Calculated properties

* Ni2Ge in P63/mmc, r2SCAN structure: r²SCAN + SOC (remark: the lattice has imaginary phonons at 295 K in one or more functionals) mean Fermi velocity 4.91 ×10⁵ m/s
* Tl2PdSe2 in Pbam, after r2SCAN structural relaxation, unit cell with c < a < b: GGA-PBEsol (remark: without dispersion, so weakly bound layers or chains may lie too far apart; it has a gap, or nearly one, in some functional, so may be no metal) mean Fermi velocity 3.44 ×10⁵ m/s
* Bi7Cu4S12 in C2/m, crystal structure from r²SCAN, cell edges b, c, a in order of increasing length: LAK mean Fermi velocity 5.10 ×10⁵ m/s
* LuNi2Ge2 in I4/mmm, cell and coordinates from the r²SCAN meta-GGA: r²SCAN mean Fermi velocity 5.52 ×10⁵ m/s
* Pt3Sb in I4/mmm, cell and coordinates from the r²SCAN meta-GGA: GGA-PBEsol mean Fermi velocity 4.39 ×10⁵ m/s
* V3B4 in Immm, crystal structure from r²SCAN, cell edges a, b, c in order of increasing length: HSE06 mean Fermi velocity 5.79 ×10⁵ m/s
* LaRh2Ge2 in I4/mmm, r2SCAN structure: r²SCAN mean Fermi velocity 5.47 ×10⁵ m/s
* CaPtSb in Pnma, r²SCAN meta-GGA geometry, axes labelled c, a, b from longest to shortest: HSE06 mean Fermi velocity 6.90 ×10⁵ m/s
* Mo2N in I41/amd, r2SCAN structure: HSE06 (remark: the lattice has imaginary phonons at 295 K in one or more functionals) mean Fermi velocity 5.54 ×10⁵ m/s
* Heusler Ni2NbGa, cell and coordinates from the r²SCAN meta-GGA: GGA-PBEsol (remark: the lattice has imaginary phonons at 295 K in one or more functionals) mean Fermi velocity 3.70 ×10⁵ m/s
* hexagonal TaB2, cell and coordinates from the r²SCAN meta-GGA: GGA-PBEsol mean Fermi velocity 9.78 ×10⁵ m/s
* alpha-NaHg, after r2SCAN structural relaxation, unit cell with c < a < b: r²SCAN mean Fermi velocity 8.82 ×10⁵ m/s